compound; symmetry; theory; result
SrCa2MgNi; P4/mmm; r2SCAN; electrons outside the atoms per formula unit 0.33
Li2TaVSe4; P-6m2; r2SCAN; "field gradient's asymmetry (V) 0.61; quadrupole coupling size (V) 3.95 MHz; highest NQR line (V) 0.815 MHz"
triclinic C14H26Cu2N4O10; P-1; r2SCAN+rVV10; "other spins edge below the valence band top 0.19 eV; other spins edge above the conduction band bottom 0.63 eV"
orthorhombic F22 Ra1 Ru2 Xe5; Fmmm; r2SCAN; "nearest neighbours (Ru–F) 1.86 Å; nearest neighbours (Xe–F) 2.01 Å; nearest neighbours (Ra–F) 2.81 Å"
AcCuPu2N4; Cmcm; r2SCAN; "nearest neighbours (Cu–N) 1.99 Å; nearest neighbours (Pu–N) 2.26 Å; nearest neighbours (Ac–N) 2.61 Å"
triclinic C18H36La2O18S6; P-1; r2SCAN+rVV10; "hole mass (at 11° from b) 4.0 m_e; hole mass (at 19° from the normal to the bc plane) 24 m_e"
triclinic Bi1 Cl6 Sb1; P1; r2SCAN+rVV10 shifted to the HSE06 gap; "refractive index at 589 nm (at 24° from b) 2.04; refractive index at 589 nm (at 31° from c) 2.17; refractive index at 589 nm (at 29° from a) 2.23"
tetragonal Al1 Mn4 Pt15; P4/mmm; r2SCAN; "states at Fermi level with spin-orbit coupling 0.73 per eV per atom; cohesive energy with spin-orbit coupling 5.22 eV/atom"
monoclinic Au3 Pd2 Ti2; C2/m; r2SCAN; "wavelength (dip in reflectance) 400 nm; reflectance (dip in reflectance) 47 %"
cubic O6 Sc1 Sn1 Sr2; Fm-3m; r2SCAN; "magnetisation 0.085 T; spin polarisation at Fermi level -94 %"
Sr3GaBi; C2/m; r2SCAN+rVV10; "nearest neighbours (Ga–Ga) 2.81 Å; nearest neighbours (Sr–Ga) 3.15 Å; nearest neighbours (Sr–Bi) 3.36 Å"
tetragonal ordered Hf1.5Zr0.5Rh; P4mm; r2SCAN; resistivity times mean free path along worst axis 17.6 ×10⁻¹⁶ Ω m²
monoclinic Cl7 In3 U1; Cm; r2SCAN+U; "electrons per atom (filled shells, In 5s) 1.9; band centre from the valence band top (filled shells, In 5s) -2.25 eV; electrons per atom (filled shells, In 5p) 0.8; electrons per atom (filled shells, U 6d) 2.1; electrons per atom (filled shells, U 5f) 2.7; band centre from the valence band top (filled shells, U 5f) -1.33 eV"
orthorhombic Ag2 Al1 Zn1; Imm2; r2SCAN; "nearest neighbours (Zn–Al) 2.70 Å; nearest neighbours (Ag–Zn) 2.72 Å; nearest neighbours (Ag–Al) 2.73 Å"
triclinic C15H8OCl4; P1; r2SCAN+rVV10; distance to the next valence band 0.43 eV
Ti5Co4Ir; P4/mmm; r2SCAN; "nearest neighbours (Ti–Co) 2.58 Å; nearest neighbours (Ti–Ir) 2.69 Å"
tetragonal Ba1 Ge1 Ir2 P1; I4mm; r2SCAN; "interband ε2 (3 eV) 10; interband ε2 (5 eV) 8.1"
Ti8CN7; Fm-3m; r2SCAN; bulk modulus 293 GPa
tetragonal Cs2 F5 O1 Tl1 Zr1; I4mm; r2SCAN; distance to the next valence band 0.83 eV
rhombohedral Sb1 Se2; R-3m; r2SCAN+rVV10; nearest neighbours (Sb–Se) 2.77 Å
orthorhombic Ge1 Mn2 Pt5; Pbam; r2SCAN; "electrons per atom (filled shells, Ge 4p) 2.9; band centre from the Fermi level (filled shells, Ge 4p) -5.21 eV"
triclinic CH6Br3MnP; P1; r2SCAN+rVV10; "nearest neighbours (C–H) 1.09 Å; nearest neighbours (P–H) 1.39 Å; nearest neighbours (H–Br) 2.50 Å; nearest neighbours (Mn–Br) 2.64 Å"
tetragonal Co1 Mn1 Si2 Y2; P-4m2; r2SCAN; "elastic constant (C11) 166 GPa; elastic constant (C12) 34.1 GPa; elastic constant (C13) 65.3 GPa; elastic constant (C33) 139 GPa; elastic constant (C44) 73.6 GPa; elastic constant (C66) 91.0 GPa"
trigonal N1 Zr2; P-3m1; r2SCAN; "field gradient Vzz (Zr) -0.42 ×10²¹ V/m²; field gradient's asymmetry (Zr) 0.00; quadrupole coupling size (Zr) 1.77 MHz; highest NQR line (Zr) 0.532 MHz; field gradient Vzz (N) -0.30 ×10²¹ V/m²; field gradient's asymmetry (N) 0.00"
rhombohedral Ba3 O4 Zn1; R-3c; HSE06; "calculated least direct gap 3.50 eV; calculated band gap with spin-orbit coupling 3.47 eV"
monoclinic K1 La1 Se4 Sr2; P2/m; r2SCAN+rVV10; electron effective mass 0.52 m_e
monoclinic Cd2 O5 Te1; C2/c; r2SCAN; "hole mass (along b) 1.5 m_e; hole mass (at 10° from [101]) 2.9 m_e; hole mass (at 13° from [10−1]) 7.7 m_e"
monoclinic Al1 B1 Be1 O7 Y2; P2_1; r2SCAN; "electrons per atom (filled shells, Y 4d) 1.1; band centre from the valence band top (filled shells, Y 4d) -2.27 eV; electrons per atom (filled shells, Al 3p) 0.7; band centre from the valence band top (filled shells, Al 3p) -3.27 eV; electrons per atom (filled shells, B 2p) 1.0; band centre from the valence band top (filled shells, B 2p) -4.67 eV"
tetragonal N1 Pd1 V1 Zr2; P4/mmm; r2SCAN; "mean Bader charge (Zr) 1.61 e; mean Bader charge (V) 0.81 e; mean Bader charge (Pd) -2.01 e; mean Bader charge (N) -2.01 e"
monoclinic Ag1 Al1 Au6 Sr2; C2/m; r2SCAN; resistivity times mean free path along worst axis 31.8 ×10⁻¹⁶ Ω m²
triclinic C7H7Cl5Ru; P-1; r2SCAN+rVV10; "mean Bader charge (Ru) 1.00 e; mean Bader charge (C) -0.03 e; mean Bader charge (H) 0.13 e; mean Bader charge (Cl) -0.34 e"
tetragonal Cd1 F8 Li2 Np1; I-4; r2SCAN; site moments (Np) 2.62 μB